Relaxed structures from a DFT study of interstitial H near the interface of Si3N4 on Si(111)

They can include metastable forms and reference structures, such as a clean host or a free molecule. Learned potentials proposed many of the starting structures, and made any amorphous part.

A periodic cell (H26N83Si172, charge +1), relaxed in r2SCAN:
281
Lattice="11.5491 0 0 0 13.3358 0 -0.9832 0.6514 26.3475" pbc="T T T"
Si 7.427 6.512 0.442
Si 11.133 6.682 0.45
Si 1.612 3.394 0.49
Si 3.623 6.932 0.559
Si 1.793 10.212 0.647
Si 11.221 0.327 0.73
Si 5.275 3.61 0.695
Si 5.679 10.227 0.709
Si 3.491 0.202 0.772
Si 9.277 10.279 0.888
Si 9.34 3.396 1.002
Si 7.484 0.203 1.143
Si 11.284 9.036 1.114
Si 1.647 5.702 1.158
Si 7.462 8.862 1.374
Si 3.68 9.105 1.446
Si 5.446 5.77 1.524
Si 1.57 12.416 1.492
Si 5.462 12.422 1.549
Si 3.487 2.398 1.574
Si 7.254 2.494 1.607
Si 9.318 5.678 1.59
Si 11.322 2.426 1.72
Si 9.426 12.446 1.801
Si 1.679 5.635 3.641
Si 11.033 9.205 3.562
Si 7.448 9.009 3.778
Si 3.723 9.086 3.804
Si 3.563 2.386 3.917
Si 7.378 2.441 3.943
Si 9.359 5.72 3.923
Si 5.525 5.755 3.885
Si 1.628 12.407 3.859
Si 5.477 12.424 3.889
Si 11.308 2.391 4.027
Si 9.385 12.445 4.08
H 0.801 8.656 4.258
Si 3.592 4.612 4.649
Si 9.357 7.946 4.644
Si 3.565 11.289 4.632
Si 7.409 11.266 4.614
Si 5.489 1.296 4.724
Si 7.423 4.639 4.725
Si 11.315 4.634 4.67
Si 2.018 7.724 4.667
Si 5.566 7.953 4.695
Si 11.291 11.294 4.698
Si 1.671 1.266 4.757
Si 9.319 1.346 4.76
Si -0.244 4.605 7.033
Si 3.603 4.596 7.038
Si 1.742 7.892 7.022
Si 5.543 7.962 7.049
Si 9.397 7.955 7.007
Si -0.233 11.268 7.038
Si 3.607 11.283 6.972
Si 7.417 11.286 6.987
Si 1.687 1.272 7.101
Si 5.522 1.291 7.071
Si 9.344 1.288 7.107
Si 7.455 4.621 7.067
Si 1.705 10.155 7.726
Si 9.354 10.184 7.731
Si -0.225 6.819 7.773
Si 7.458 6.842 7.812
Si 5.509 10.191 7.819
Si 3.619 13.477 7.816
Si 1.665 3.51 7.865
Si 5.546 3.512 7.878
Si 9.367 3.5 7.881
Si 3.657 6.79 7.853
Si -0.256 13.516 7.853
Si 7.413 13.494 7.882
Si -0.218 6.819 10.123
Si 1.698 10.179 10.052
Si 9.359 10.181 10.053
Si 3.641 13.463 10.148
Si 1.656 3.518 10.24
Si 3.652 6.78 10.212
Si 7.433 6.831 10.161
Si 5.507 10.191 10.181
Si -0.248 13.55 10.224
Si 5.581 3.51 10.264
Si 9.357 3.478 10.256
Si 7.409 13.485 10.276
Si -0.243 9.078 10.726
Si 3.621 2.36 10.842
Si 9.37 5.738 10.886
Si 3.569 9.027 10.851
Si 7.454 9.067 10.856
Si 1.701 12.395 10.886
Si 9.38 12.368 10.897
Si 1.696 5.753 11.025
Si -0.27 2.441 11.131
Si 5.572 5.719 11.135
Si 5.483 12.363 11.132
Si 7.456 2.348 11.181
Si -0.267 9.082 13.013
Si 3.612 2.352 13.136
Si 9.366 5.808 13.204
Si 3.485 9.05 13.164
Si 7.406 9.084 13.173
Si 9.389 12.347 13.218
Si 1.679 12.452 13.221
Si 1.785 5.808 13.413
Si -0.29 2.574 13.564
Si 5.606 5.735 13.575
Si 5.411 12.319 13.572
Si 7.477 2.309 13.657
Si 9.373 8.05 13.885
Si -0.192 11.255 13.896
Si 1.669 1.365 14.034
Si 5.442 8.091 14.014
Si 7.46 11.249 14.037
Si 3.65 4.48 14.094
Si 1.538 8.065 14.086
Si -0.242 5.037 14.213
Si 3.396 11.127 14.185
Si 9.543 1.07 14.302
Si 5.32 1.215 14.346
Si 7.644 4.66 14.351
H 7.65 11.041 15.506
N 9.688 8.227 15.601
N 5.392 8.696 15.636
N 0.157 11.225 15.634
N 1.953 1.45 15.743
N 3.529 3.877 15.695
H 7.095 2.149 15.795
N -0.535 5.874 15.827
N 1.046 8.433 15.808
N 3.007 10.458 15.823
N 9.856 13.585 15.859
N 8.097 4.818 16.046
H 9.371 9.116 15.979
N 4.778 1.232 16.075
H 6.141 8.346 16.231
Si 3.339 2.24 16.319
Si -0.416 7.618 16.323
Si 1.337 10.11 16.332
H 1.536 0.77 16.385
Si 9.726 5.01 16.643
Si 4.308 9.574 16.637
H -0.296 3.173 16.663
Si -0.575 12.401 16.665
N 7.158 2.252 16.807
N 10.277 3.384 16.838
Si 8.771 13.359 17.197
Si 7.104 3.944 17.265
Si 4.025 4.397 17.281
N 7.049 13.013 17.268
Si 5.948 1.153 17.378
N 5.631 4.623 17.51
H 3.229 7.633 17.516
H 8.192 7.848 17.541
H 3.524 12.438 17.584
H 1.992 5.433 17.672
N 5.226 10.574 17.682
N 9.678 11.907 17.667
N 0.657 13.06 17.737
N 3.661 8.509 17.801
N 3.255 2.875 17.897
N 2.933 5.532 18.039
N 1.002 10.405 18.032
Si 6.619 11.506 18.04
N 10.848 8.157 18.055
H 0.318 0.564 18.204
N 9.596 5.803 18.17
Si 9.646 2.715 18.274
N 9.391 1.042 18.431
Si 9.285 7.428 18.408
N 7.858 10.362 18.536
N 3.228 12.166 18.517
N 8.174 3.61 18.641
Si 1.562 11.943 18.717
H 10.149 5.388 18.911
N 5.138 1.435 19.02
Si 0.095 9.34 19.047
H 0.17 3.508 19.137
Si 9.253 11.216 19.14
Si 4.461 11.159 19.181
Si 4.443 8.378 19.307
N -0.59 2.899 19.415
N 6.136 8.12 19.374
Si 3.762 2.551 19.455
N 5.896 12.068 19.488
H 7.344 1.071 19.551
Si 3.079 5.575 19.748
Si 7.353 9.258 19.685
Si 8.707 0.668 19.944
H 1.646 1.698 19.92
N 8.485 7.777 20.001
N 10.352 10.159 20.014
Si 7.793 4.182 20.171
N 3.716 7.12 20.156
Si 5.591 13.586 20.173
N 4.062 4.156 20.275
N 6.607 5.417 20.288
N 4.134 9.816 20.271
N 8.608 12.33 20.319
N 1.189 9.002 20.365
N 2.44 1.971 20.495
N 1.524 6.109 20.535
Si 6.834 7.015 20.469
N 1.511 11.971 20.451
Si 2.208 7.687 20.833
H 9.092 7.875 20.822
N 9.287 4.521 20.936
Si 10.384 3.162 20.985
N 9.185 1.819 21.156
N 6.777 3.24 21.232
Si 5.507 4.411 21.218
N 7.213 9.94 21.225
N 4.378 12.963 21.273
Si 1.369 10.492 21.377
N 6.581 0.654 21.574
Si 2.776 12.513 21.625
Si 7.75 11.558 21.719
N 0.334 3.914 21.785
Si 10.217 10.111 21.789
Si 0.663 5.576 21.901
Si 7.62 1.965 21.968
Si 3.775 9.649 22.039
N 6.533 7.36 22.143
Si 2.071 1.956 22.206
N 2.748 10.936 22.347
N 2.735 8.257 22.382
Si 9.429 5.041 22.522
N -0.841 6.215 22.517
N 0.154 10.443 22.525
Si 6.61 8.979 22.552
N 9.129 11.178 22.615
Si 5.497 13.143 22.577
N 9.614 8.706 22.77
N 2.424 13.675 22.777
N 5.183 4.993 22.865
N 6.539 11.897 23.018
H 2.601 5.487 23.108
N 5.085 9.552 23.074
N 0.596 1.921 23.192
N 3.33 2.697 23.246
N 8.05 5.507 23.315
N 1.681 5.887 23.291
N 9.956 3.637 23.427
Si 6.452 6.116 23.38
Si 0.101 3.529 23.489
Si 10.488 7.479 23.647
N 7.816 1.917 23.668
Si 1.977 7.549 23.775
Si 8.909 9.93 23.799
Si 3.302 1.081 24.028
Si 4.388 3.861 23.994
N 4.968 13.918 24.017
N 0.426 8.214 24.15
N 7.293 9.537 24.095
Si 5.948 10.66 24.075
Si 0.208 9.954 24.177
Si 6.358 1.545 24.556
Si 9.122 2.681 24.588
Si 0.589 1.711 24.897
N 5.602 3.003 24.873
N 10.184 10.201 24.924
Si 8.348 5.702 24.993
H 3.916 7.977 24.958
H 2.052 11.201 24.958
N 6.727 6.455 25.15
N 9.679 6.873 25.123
N 0.641 3.49 25.166
H 6.289 3.681 25.201
N 2.971 7.667 25.17
H 10.152 11.17 25.229
H 4.941 12.268 25.211
H 3.33 5.557 25.316
N 1.155 10.843 25.264
N 2.165 0.997 25.386
N 10.35 1.475 25.355
N 3.86 4.697 25.387
N 5.053 11.265 25.377
N 8.53 4.043 25.603
H 7.664 13.344 25.598
H 8.103 11.337 25.805
N 7.072 0.786 25.863

A periodic cell (H26N83Si172, charge +1), relaxed in r2SCAN:
281
Lattice="11.5491 0 0 0 13.3358 0 -0.9832 0.6514 26.3475" pbc="T T T"
Si 7.437 6.514 0.439
Si 11.143 6.689 0.443
Si 1.621 3.384 0.471
Si 3.632 6.931 0.547
Si 1.795 10.206 0.635
Si 11.228 0.322 0.728
Si 5.283 3.608 0.693
Si 5.703 10.23 0.701
Si 3.498 0.199 0.769
Si 9.307 10.262 0.899
Si 9.349 3.396 0.997
Si 7.499 0.198 1.145
Si 1.653 5.682 1.116
Si 11.306 9.026 1.172
Si 7.478 8.862 1.381
Si 3.701 9.118 1.412
Si 5.453 5.77 1.516
Si 1.579 12.411 1.489
Si 5.471 12.421 1.546
Si 3.493 2.397 1.568
Si 7.264 2.49 1.603
Si 9.329 5.677 1.584
Si 11.332 2.425 1.713
Si 9.44 12.433 1.801
Si 1.678 5.634 3.577
Si 11.266 9.068 3.651
Si 7.453 9 3.789
Si 3.7 9.101 3.765
Si 3.563 2.403 3.913
Si 7.392 2.431 3.94
Si 9.352 5.725 3.918
Si 5.525 5.756 3.876
Si 1.635 12.418 3.857
Si 5.493 12.428 3.887
Si 11.311 2.396 4.022
Si 1.696 7.927 4.133
Si 9.429 12.406 4.081
Si 3.579 4.64 4.628
Si 11.317 4.649 4.644
Si 9.398 7.954 4.62
Si 3.572 11.298 4.612
Si 7.425 11.264 4.606
Si 1.675 1.277 4.749
Si 5.491 1.305 4.716
Si 7.424 4.635 4.715
Si 5.534 7.954 4.68
Si 11.342 11.233 4.686
Si 9.335 1.321 4.751
H 1.752 7.727 5.735
Si -0.24 4.612 7.015
Si 3.586 4.606 7.021
Si 5.528 7.978 7.036
Si 9.377 7.966 6.987
Si -0.244 11.287 7.025
Si 3.617 11.292 6.957
Si 7.418 11.296 6.979
Si 1.685 1.28 7.093
Si 5.52 1.302 7.064
Si 9.342 1.297 7.098
Si 7.449 4.63 7.056
Si 1.701 7.929 7.34
Si 9.351 10.191 7.728
Si -0.259 0.193 7.85
Si -0.291 6.805 7.824
Si 7.442 6.85 7.801
Si 1.698 10.228 7.768
Si 5.512 10.201 7.817
Si 3.618 13.485 7.809
Si 1.661 3.516 7.863
Si 5.538 3.525 7.867
Si 9.364 3.512 7.869
Si 3.674 6.784 7.884
Si 7.412 13.505 7.877
Si 9.355 10.188 10.049
Si 1.698 10.196 10.091
Si 3.643 13.469 10.142
Si 1.653 3.522 10.239
Si 9.354 3.482 10.249
Si -0.237 6.817 10.166
Si 3.654 6.782 10.242
Si 7.424 6.839 10.154
Si 5.508 10.199 10.179
Si -0.251 13.558 10.221
Si 5.577 3.517 10.257
Si 7.407 13.491 10.271
Si -0.251 9.086 10.733
Si 3.619 2.365 10.841
Si 9.348 5.735 10.9
Si 3.575 9.034 10.86
Si 7.453 9.072 10.854
Si 1.701 12.417 10.9
Si 9.378 12.374 10.895
Si 1.692 5.751 11.037
Si -0.273 2.447 11.13
Si 5.577 5.718 11.148
Si 5.482 12.37 11.131
Si 7.453 2.353 11.175
Si -0.269 9.087 13.018
Si 3.611 2.355 13.136
Si 9.359 5.811 13.213
Si 3.488 9.053 13.17
Si 7.407 9.088 13.172
Si 9.39 12.351 13.216
Si 1.68 12.461 13.231
Si 1.785 5.809 13.421
Si -0.292 2.579 13.564
Si 5.609 5.736 13.584
Si 5.412 12.324 13.57
Si 7.477 2.312 13.654
Si 9.371 8.055 13.888
Si -0.191 11.26 13.896
Si 1.668 1.373 14.038
Si 5.445 8.093 14.016
Si 7.461 11.253 14.035
Si 3.652 4.481 14.097
Si 1.538 8.067 14.087
Si -0.245 5.039 14.216
Si 3.398 11.132 14.188
Si 9.543 1.073 14.302
Si 5.32 1.218 14.345
Si 7.644 4.66 14.36
H 7.654 11.043 15.503
N 9.689 8.231 15.602
N 5.398 8.698 15.637
N 0.16 11.227 15.633
N 1.951 1.456 15.745
N 3.532 3.876 15.695
H 7.094 2.15 15.793
N -0.536 5.876 15.828
N 1.046 8.435 15.806
N 3.01 10.459 15.823
N 9.858 13.587 15.856
H 9.37 9.118 15.984
N 4.779 1.232 16.072
N 8.101 4.815 16.051
H 6.147 8.351 16.233
Si 3.341 2.241 16.321
Si -0.415 7.62 16.324
Si 1.339 10.111 16.332
H 1.534 0.776 16.387
Si 9.731 5.008 16.649
Si 4.31 9.574 16.637
H -0.289 3.173 16.668
Si -0.572 12.402 16.664
N 7.16 2.25 16.805
N 10.283 3.382 16.838
Si 8.772 13.359 17.193
Si 7.108 3.941 17.268
Si 4.029 4.396 17.282
N 7.051 13.011 17.262
Si 5.95 1.151 17.376
N 5.635 4.621 17.508
H 3.232 7.631 17.514
H 8.199 7.842 17.54
H 3.528 12.435 17.58
H 1.995 5.427 17.673
N 5.229 10.574 17.68
N 9.68 11.905 17.661
N 0.659 13.062 17.736
N 3.663 8.508 17.798
N 3.258 2.875 17.897
N 2.936 5.531 18.037
N 1.004 10.405 18.029
Si 6.623 11.504 18.037
N 10.852 8.156 18.053
H 0.32 0.563 18.206
N 9.602 5.8 18.175
Si 9.651 2.712 18.274
N 9.394 1.039 18.428
Si 9.291 7.424 18.411
N 7.862 10.359 18.529
N 3.232 12.165 18.513
N 8.178 3.606 18.641
Si 1.566 11.943 18.715
H 10.141 5.379 18.924
N 5.141 1.433 19.016
Si 0.099 9.339 19.044
H 0.172 3.506 19.14
Si 9.256 11.213 19.135
Si 4.465 11.159 19.18
Si 4.447 8.376 19.303
N -0.585 2.894 19.416
N 6.14 8.115 19.368
H 7.346 1.068 19.545
Si 3.766 2.549 19.455
N 5.901 12.068 19.484
Si 3.083 5.573 19.747
Si 7.356 9.254 19.68
Si 8.708 0.665 19.941
H 1.649 1.699 19.918
N 8.488 7.775 20
N 10.356 10.157 20.007
Si 7.799 4.179 20.171
N 3.721 7.118 20.152
Si 5.596 13.585 20.17
N 4.067 4.153 20.274
N 6.612 5.414 20.284
N 4.14 9.814 20.267
N 8.609 12.327 20.312
N 1.194 9 20.358
N 1.517 11.969 20.448
N 2.445 1.966 20.493
N 1.529 6.106 20.533
Si 6.837 7.012 20.466
Si 2.212 7.684 20.829
H 9.092 7.877 20.824
N 9.294 4.519 20.932
Si 10.389 3.157 20.987
N 9.187 1.815 21.153
N 6.782 3.238 21.231
Si 5.512 4.409 21.217
N 7.214 9.936 21.218
N 4.383 12.959 21.268
Si 1.374 10.489 21.373
N 6.583 0.655 21.569
Si 2.781 12.51 21.622
Si 7.754 11.552 21.712
N 0.343 3.91 21.782
Si 10.223 10.108 21.782
Si 0.671 5.572 21.901
Si 7.624 1.962 21.968
Si 3.781 9.648 22.035
N 6.535 7.357 22.139
Si 2.077 1.95 22.203
N 2.753 10.934 22.342
N 2.741 8.256 22.376
Si 9.435 5.038 22.52
N -0.834 6.21 22.516
Si 6.613 8.976 22.547
N 0.159 10.441 22.517
N 9.133 11.174 22.605
Si 5.502 13.14 22.572
N 9.619 8.702 22.758
N 2.433 13.669 22.775
N 5.188 4.989 22.863
N 6.546 11.895 23.009
H 2.611 5.486 23.106
N 5.09 9.551 23.072
N 0.598 1.908 23.181
N 3.335 2.692 23.245
N 8.056 5.505 23.312
N 1.69 5.885 23.288
N 9.96 3.627 23.418
Si 6.458 6.113 23.378
Si 0.106 3.516 23.481
Si 10.493 7.479 23.642
N 7.821 1.912 23.667
Si 1.983 7.547 23.769
Si 8.916 9.926 23.791
Si 3.309 1.076 24.026
Si 4.394 3.856 23.993
N 4.975 13.912 24.015
N 0.434 8.213 24.141
N 7.3 9.533 24.087
Si 5.959 10.659 24.069
Si 0.209 9.953 24.171
Si 6.365 1.538 24.557
Si 9.128 2.676 24.585
Si 0.593 1.698 24.888
N 5.608 2.996 24.872
H 3.922 7.992 24.945
N 10.187 10.19 24.911
H 2.045 11.217 24.944
Si 8.355 5.703 24.99
N 6.734 6.453 25.146
N 9.682 6.877 25.117
N 0.649 3.476 25.153
H 6.294 3.675 25.2
N 2.984 7.666 25.159
H 10.151 11.147 25.248
H 4.964 12.274 25.205
H 3.348 5.56 25.31
N 1.153 10.85 25.252
N 2.171 0.99 25.382
N 10.355 1.469 25.351
N 3.868 4.694 25.384
N 5.076 11.271 25.373
N 8.54 4.042 25.597
H 7.672 13.334 25.597
H 8.118 11.313 25.815
N 7.081 0.777 25.862

A periodic cell (H26N83Si172, net moment 1 μB), relaxed in r2SCAN:
281
Lattice="11.5491 0 0 0 13.3358 0 -0.9832 0.6514 26.3475" pbc="T T T"
Si 11.14 6.645 0.431
Si 1.614 3.382 0.5
Si 7.424 6.494 0.45
Si 3.611 6.913 0.569
Si 11.223 0.311 0.739
Si 5.272 3.588 0.706
Si 1.786 10.165 0.651
Si 5.684 10.203 0.718
Si 3.488 0.177 0.782
Si 9.321 10.22 0.934
Si 9.335 3.378 1.002
Si 11.309 8.932 1.135
Si 7.498 0.168 1.155
Si 1.642 5.677 1.186
Si 7.469 8.845 1.387
Si 5.44 5.754 1.528
Si 3.684 9.091 1.454
Si 1.563 12.383 1.498
Si 3.483 2.375 1.582
Si 7.254 2.466 1.612
Si 9.319 5.658 1.588
Si 5.466 12.399 1.556
Si 11.32 2.414 1.724
Si 9.451 12.405 1.813
Si 11.307 8.598 3.508
Si 1.688 5.66 3.665
Si 7.451 8.995 3.787
Si 3.625 9.067 3.811
Si 3.584 2.417 3.925
Si 7.35 2.439 3.948
Si 9.325 5.675 3.925
Si 5.509 5.781 3.891
Si 5.484 12.404 3.897
Si 1.687 12.485 3.868
Si 11.302 2.397 4.032
H 11.288 10.164 4.125
Si 9.378 12.486 4.094
Si 1.719 7.857 4.527
Si 3.59 4.632 4.645
Si 9.362 7.896 4.61
Si 3.568 11.277 4.625
Si 7.427 11.256 4.615
Si 5.481 1.277 4.722
Si 7.385 4.626 4.72
Si 11.315 4.64 4.654
Si 5.522 7.984 4.677
Si 1.691 1.321 4.759
Si 9.299 1.373 4.761
Si 11.348 11.613 4.871
Si 1.682 7.927 6.926
Si -0.257 4.621 7.021
Si 3.591 4.62 7.029
Si 5.515 7.976 7.029
Si 9.39 7.958 6.977
Si 3.592 11.294 6.966
Si 7.411 11.297 6.987
Si 1.68 1.295 7.106
Si 5.51 1.305 7.07
Si 9.33 1.309 7.111
Si 7.438 4.636 7.063
Si -0.232 11.34 7.146
Si 1.695 10.158 7.727
Si 9.348 10.191 7.719
Si -0.236 6.838 7.763
Si 3.599 6.832 7.801
Si 7.439 6.864 7.79
Si 5.497 10.201 7.809
Si 3.609 13.488 7.813
Si -0.267 0.239 7.904
Si 1.656 3.534 7.86
Si 5.53 3.53 7.873
Si 9.354 3.522 7.877
Si 7.403 13.508 7.881
Si 9.35 10.191 10.043
Si -0.232 6.83 10.111
Si 7.417 6.846 10.142
Si 1.691 10.191 10.051
Si 3.63 13.476 10.145
Si 1.645 3.537 10.237
Si 3.626 6.802 10.172
Si 5.496 10.203 10.172
Si -0.257 0.256 10.262
Si 5.568 3.522 10.258
Si 9.344 3.496 10.255
Si 7.399 13.498 10.274
Si -0.252 9.089 10.72
Si 3.608 2.372 10.84
Si 3.56 9.038 10.847
Si 7.444 9.079 10.848
Si 9.353 5.756 10.88
Si 1.691 12.409 10.888
Si 9.371 12.38 10.894
Si 1.684 5.771 11.018
Si 5.548 5.738 11.111
Si 5.472 12.373 11.126
Si 7.444 2.363 11.177
Si -0.281 2.475 11.151
Si -0.277 9.088 13.007
Si 3.599 2.357 13.134
Si 9.355 5.816 13.199
Si 3.476 9.053 13.159
Si 7.396 9.089 13.166
Si 9.379 12.351 13.216
Si 1.671 12.458 13.222
Si 1.774 5.813 13.407
Si -0.302 2.59 13.575
Si 5.593 5.741 13.559
Si 5.401 12.324 13.566
Si 7.467 2.315 13.653
Si 9.363 8.057 13.882
Si -0.2 11.259 13.893
Si 1.657 1.372 14.035
Si 5.433 8.094 14.008
Si 7.45 11.253 14.035
Si 3.639 4.484 14.092
Si 1.528 8.068 14.082
Si -0.254 5.044 14.213
Si 3.387 11.129 14.184
Si 9.533 1.075 14.302
Si 5.31 1.219 14.342
Si 7.634 4.665 14.347
H 7.634 11.043 15.504
N 9.678 8.233 15.6
N 5.382 8.693 15.634
N 0.149 11.226 15.633
N 1.942 1.454 15.745
N 3.523 3.879 15.695
H 7.089 2.143 15.793
N -0.546 5.878 15.829
N 1.036 8.435 15.806
N 2.999 10.457 15.824
N 9.847 13.586 15.86
N 8.09 4.814 16.045
H 9.364 9.123 15.978
N 4.769 1.232 16.073
H 6.135 8.347 16.227
Si 3.331 2.242 16.318
Si -0.426 7.621 16.32
Si 1.327 10.11 16.33
H 1.53 0.771 16.385
Si 9.719 5.008 16.645
Si 4.298 9.57 16.634
H -0.304 3.168 16.661
Si -0.584 12.4 16.664
N 7.15 2.247 16.806
N 10.272 3.383 16.846
Si 8.761 13.357 17.195
Si 7.1 3.939 17.264
Si 4.021 4.394 17.281
N 7.039 13.008 17.267
Si 5.938 1.149 17.376
N 5.627 4.618 17.511
H 3.221 7.628 17.515
H 8.187 7.843 17.54
H 3.515 12.428 17.582
H 1.988 5.429 17.673
N 5.217 10.568 17.681
N 9.668 11.902 17.663
N 0.647 13.057 17.74
N 3.654 8.504 17.799
N 3.249 2.872 17.897
N 2.929 5.529 18.04
N 0.993 10.402 18.031
Si 6.611 11.5 18.038
N 10.84 8.154 18.053
H 0.309 0.56 18.208
N 9.586 5.798 18.173
Si 9.641 2.709 18.279
N 9.382 1.036 18.431
Si 9.279 7.423 18.409
N 7.849 10.354 18.532
N 3.22 12.159 18.516
N 8.167 3.604 18.642
Si 1.554 11.938 18.717
H 10.114 5.372 18.927
N 5.129 1.428 19.019
Si 0.088 9.336 19.045
H 0.161 3.499 19.148
Si 9.244 11.209 19.137
Si 4.453 11.152 19.181
Si 4.436 8.371 19.306
N -0.596 2.885 19.423
N 6.128 8.108 19.372
H 7.334 1.065 19.549
Si 3.754 2.546 19.456
N 5.888 12.062 19.486
Si 7.344 9.249 19.682
Si 3.073 5.568 19.75
Si 8.696 0.66 19.943
H 1.639 1.692 19.925
N 8.477 7.771 20.001
N 10.344 10.154 20.01
Si 7.786 4.17 20.174
N 3.709 7.114 20.156
Si 5.583 13.579 20.173
N 4.056 4.149 20.276
N 6.601 5.407 20.29
N 4.128 9.808 20.27
N 8.595 12.322 20.312
N 1.183 8.994 20.36
N 2.435 1.964 20.498
N 1.518 6.1 20.533
Si 6.827 7.006 20.471
N 1.505 11.964 20.451
Si 2.2 7.679 20.834
H 9.082 7.871 20.824
N 9.28 4.508 20.934
Si 10.378 3.148 20.996
N 9.175 1.806 21.158
N 6.769 3.228 21.234
Si 5.5 4.402 21.223
N 7.2 9.931 21.22
N 4.37 12.954 21.271
Si 1.362 10.484 21.376
N 6.572 0.645 21.572
Si 2.769 12.505 21.627
Si 7.738 11.548 21.714
N 0.331 3.904 21.787
Si 10.21 10.104 21.786
Si 0.654 5.566 21.899
Si 7.612 1.953 21.974
Si 3.768 9.638 22.041
N 6.528 7.351 22.144
Si 2.069 1.947 22.212
N 2.742 10.927 22.343
N 2.727 8.248 22.382
Si 9.421 5.029 22.522
N 10.697 6.208 22.501
N 0.147 10.436 22.52
Si 6.603 8.97 22.552
N 9.119 11.171 22.605
Si 5.489 13.134 22.577
N 9.604 8.7 22.763
N 2.421 13.665 22.78
N 5.174 4.984 22.866
N 6.529 11.886 23.013
H 2.587 5.469 23.118
N 5.078 9.542 23.073
N 0.595 1.912 23.195
N 3.329 2.686 23.249
N 8.037 5.483 23.31
N 1.668 5.878 23.289
N 9.952 3.62 23.421
Si 6.447 6.106 23.384
Si 0.1 3.52 23.495
Si 10.477 7.468 23.64
N 7.815 1.895 23.67
Si 1.966 7.538 23.779
Si 8.904 9.927 23.796
Si 3.297 1.069 24.035
Si 4.387 3.848 24.001
N 4.963 13.905 24.018
N 0.416 8.206 24.136
N 7.289 9.531 24.09
Si 5.942 10.651 24.078
Si 0.198 9.947 24.176
Si 6.359 1.524 24.565
Si 9.121 2.664 24.591
Si 0.586 1.702 24.904
N 5.605 2.986 24.869
N 10.178 10.196 24.908
Si 8.342 5.68 24.99
H 3.903 7.962 24.965
H 2.052 11.175 24.967
N 6.725 6.442 25.147
N 9.68 6.836 25.102
N 0.637 3.48 25.169
H 6.288 3.661 25.209
N 2.958 7.652 25.173
H 4.942 12.254 25.223
H 3.336 5.544 25.325
N 1.147 10.831 25.263
H 10.143 11.147 25.259
N 2.163 0.987 25.392
N 10.349 1.462 25.358
N 3.863 4.681 25.393
N 5.05 11.25 25.38
N 8.523 4.022 25.599
H 7.679 13.328 25.602
N 7.073 0.758 25.867
H 8.124 11.283 25.853
